Calculated properties

compound & case & method & remark & result \\
\hline
gaseous CdMe2 & name: dimethylcadmium & binary-encounter-Bethe (BEB) theory on G0W0 levels//ωB97X-D3(BJ) & not checked against measurements & σ$_{ion}$ (total, electron impact, 70 eV) 11.6 Å²; σ$_{ion}$ (total, electron impact, 100 eV) 11.3 Å²; σ$_{ion}$ (total, electron impact, 200 eV) 9.16 Å²; σ$_{ion}$ (total, electron impact, 500 eV) 5.53 Å²; σ$_{ion}$ (total, electron impact, 1000 eV) 3.40 Å² \\
lone Cr ad-atom on Al(100) & - & transition-state theory on r2SCAN+rVV10 & this method missed its lab check on barriers & adatom hop rate per path along the easy diffusion direction at 25 °C 20 s⁻¹; adatom hop rate per path along the easy diffusion direction at 100 °C 3800 s⁻¹; adatom hop rate per path along the easy diffusion direction at 250 °C 1.5e+06 s⁻¹; adatom hop rate per path along the easy diffusion direction at 400 °C 4.2e+07 s⁻¹ \\